surface step Si$_{2}$H$_{6}$* + F* → SiH$_{3}$SiH$_{2}$* + HF* on the Si-terminated (111) surface of C54 TiSi$_{2}$ with 15.4 pre-adsorbed F per nm², cell cross-section 1.36 nm^2 by harmonic transition-state theory on RPBE//rev-vdW-DF2 (remark: the surface itself rearranges; the layer rearranges into a lower form than its reference; it may split as it lands; an adsorbed state may be short-lived; the layer has a lower arrangement that the search missed; may include a further rebuilding of the surface) => log10 k$_{fwd}$ (s⁻¹ per site, unit coverages) at 200 °C -18.0, log10 k$_{fwd}$ (s⁻¹ per site, unit coverages) at 300 °C -12.9, log10 k$_{fwd}$ (s⁻¹ per site, unit coverages) at 400 °C -9.3
Ni_Al at the (211) twin boundary in θ-CuAl$_{2}$, solute coverage 1.36 atoms/nm² by r²SCAN (remark: not checked against measurements; may include another fault beside the boundary) => energy of segregation from the same kind of site in bulk CuAl$_{2}$ to the most stable site (negative if bound) -0.76 eV